We ran PBEsol on HSE06 geometries on Al on Sn's site next to N on O's site in rutile SnO2 in P42/mnm (charge -1, spin 1/2, about C2v symmetry, nucleus: Sn with 6 O at 2.04 to 2.07 Å, 4.78 Å from the atom with the most spin) and found that its net spin on the atom (in its Voronoi cell) is -0.001 electrons.
When a pair made of a hafnium substitutional on aluminum and a magnesium substitutional on aluminum in θ-aluminium oxide in C2/m, no. 12 (charge -1, spin 1/2, on the Al site with 6 O at a mean 1.93 Å and the Al site with 6 O at a mean 1.93 Å, about C1 symmetry, nucleus: Mg with 6 O at 1.97 to 2.19 Å, part of the defect, 3.15 Å from the atom with the most spin) is calculated with HSE06 hybrid DFT, the quadrupole coupling eQVzz/h of ²⁵Mg is 6.45 MHz, the field-gradient asymmetry η is 0.45 and the net spin on the atom (in its Voronoi cell) is 0.000 electrons.
We ran r2SCAN meta-GGA on an O atom (bonded to 4 In; 2.73 Å from the defect) at an O vacancy holding one H (charge -1; as H on metal; the missing O was bonded to 3 In and 1 Zn; nearest metals In at 1.8 Å, In at 2.3 Å, Zn at 2.7 Å, In at 3.7 Å and In at 3.8 Å) in In-Zn-O in the amorphous phase (In:Zn at. ratio 2:1) (remark: not checked against measurements; a learned potential made the glass; it may ionize in a larger cell; metals trap two of the electrons, and in HSE06 such forms are almost never as stable as charge +1; without the cell's charged background, about 0.2 eV higher per unit of positive charge; with the core hole its sign may differ) and found that its initial-state O 1s binding-energy shift (relative to its element's mean in the defect-free film) is 0.76 eV and its initial-state O 1s binding-energy shift (relative to the same atom without the defect) is 0.10 eV.
When the band of the torsion of OH bonded to Si (one mode per cell) at the reacting site before the step Hf-O-H* + SiCl4 → Hf-O-SiCl3* + HCl (earlier: HfCl4 binds at O-H and loses Cl as HCl, then H2O replaces the grafted group's Cl with OH, releasing HCl (three times)) on alpha-cristobalite SiO₂ (101) surface carrying 4.9 × 10¹⁴ single silanols/cm² (supercell cross-section 1.6 nm²) is calculated with DFT (PBEsol) (remark: not checked against measurements), the infrared intensity (per cell, field normal to the surface) is 4.4 km/mol.
When an O atom (of a hydroxyl; neighbours Ga at 1.86 Å (which has 4 O), Zn at 2.05 Å (4 O); H at 0.983 Å; 0.98 Å from the defect) at interstitial H (charge -1; as a hydroxyl; nearest metals Ga at 2.4 Å, Zn at 2.4 Å, Zn at 2.8 Å, Zn at 3.0 Å and Zn at 3.1 Å) in Ga-Zn-O in the amorphous phase (Ga:Zn at. ratio 1:5) is calculated with LAK ΔSCF on r²SCAN geometries (remark: a learned potential made the glass; metals trap two of the electrons, and in HSE06 such forms are almost never as stable as charge +1; includes a lasting rearrangement of the glass; without the cell's charged background, about 0.2 eV higher per unit of positive charge), the core-level O 1s binding-energy shift (relative to its element's mean in the defect-free film) is 1.57 eV.
We ran HSE06 hybrid DFT on a selenium divacancy in zinc-blende ZnSe (lowest-energy structure taken separately for each charge) (remark: the pair may not be bound; not checked against measurements) and found that its transition level above valence band (+4/+2) is 0.62 eV, its pressure coefficient of the transition level's height above the valence band (+4/+2) is -151 meV/GPa and its pressure coefficient of the transition level's depth below the conduction band (+4/+2) is 223 meV/GPa.
When Os on C's site in C in Fd-3m (charge +1, spin 1/2, about D2d symmetry, nucleus: Os with 12 C at 1.83 to 2.59 Å, part of the defect and with the most spin) is calculated with DD-PBE0 on HSE06 geometries (remark: transition-metal guests' couplings missed their lab check; the orbital term is left out, and may be large; the isotropic part lacks core polarization), the axial ¹⁸⁹Os hyperfine coupling b (A∥ = a + 2b) is 75.8 MHz.
When N migration by the vacancy mechanism in rock-salt TaC in Fm-3m (path: the lowest for long-range travel, on C's site, paired with a vacancy of C) is calculated with r2SCAN meta-GGA (remark: a rival form or path lies close; not checked against measurements), the migration volume (positive if pressure raises the barrier) is 6.2 Å³, the slope of the migration barrier with tensile biaxial strain in the (001) plane (minimum over orientations) is -294 meV/%, the slope of the migration barrier with tensile biaxial strain in the (001) plane (maximum over orientations) is -152 meV/%, the slope of the migration barrier with tensile strain under uniaxial stress along [100] (minimum over orientations) is -143 meV/% and the slope of the migration barrier with tensile strain under uniaxial stress along [100] (maximum over orientations) is -23 meV/%.